First-principles data

| Formula | System | Method | Remark | Result |
|---|---|---|---|---|
| SiO2/Si0.75Ge0.25(001) stack with the Si0.75Ge0.25 coherently strained to silicon | Si vacancy (charge -1; spin moment 1 μB; 8.9 Å into the Si0.75Ge0.25 from the interface; nearest its centre are Si at 1.5 Å, Si at 2.0 Å and Si at 2.1 Å) in a stack | PBEsol on HSE06 geometries | atoms' shifts narrowly missed their lab check; one small model of the interface; the alloy is an ordered stand-in | defect-induced Ge 2p core-level binding energy shift (initial-state approximation, single atom at 3.6 Å from the defect centre, higher-valued of 2 groups there) -0.19 eV; defect-induced initial-state Si 2p core-level shift for one atom 3.6 Å from the defect center -0.07 eV; defect-induced initial-state Si 2p core-level shift for one atom 3.7 Å from the defect center -0.14 eV; initial-state Si 2p BE shift due to the defect for the atom with the lower of 2 distinct values 3.8 Å from its center -0.42 eV; defect-induced Si 2p core-level binding energy shift (initial-state approximation, single atom at 3.8 Å from the defect centre, higher-valued of 2 groups there) -0.34 eV; defect-induced initial-state Ge 2p core-level shift for one atom 3.8 Å from the defect center -0.35 eV |
| GeO2 on Ge(001) | interstitial H (charge -1; 3.9 Å into the amorphous GeO2 from the interface; nearest its centre are H at 0.0 Å, H at 0.7 Å and O at 2.5 Å) in a stack | PBEsol on HSE06 geometries | atoms' shifts narrowly missed their lab check; one small model of the interface; a bond of the stack has broken | defect-induced initial-state Ge 2p core-level shift for one atom 3.7 Å from the defect center -0.11 eV |
| Al2O3-on-germanium system with (001) substrate orientation | Ge dangling bond (backed by three Ge) with N in place of the Ge (charge 0; 1.1 Å into the Ge from the interface; nearest its centre are N at 0.0 Å, Ge at 1.9 Å and Ge at 1.9 Å) in a stack | PBEsol on HSE06 geometries | atoms' shifts narrowly missed their lab check; one small model of the interface | initial-state Ge 2p BE shift due to the defect for the atom with the lower of 2 distinct values 1.9 Å from its center 0.27 eV; defect-induced Ge 2p core-level binding energy shift (initial-state approximation, single atom at 1.9 Å from the defect centre, higher-valued of 2 groups there) 0.36 eV; defect-induced initial-state Ge 2p core-level shift for one atom 2.0 Å from the defect center 0.20 eV; defect-induced initial-state O 1s core-level shift for one atom 2.8 Å from the defect center 0.22 eV; mean initial-state Ge 2p core-level shift (CLS) in binding energy due to the defect for 2 atoms at 3.3 Å from its centre -0.07 eV; defect-induced initial-state O 1s core-level shift for one atom 3.4 Å from the defect center -0.12 eV |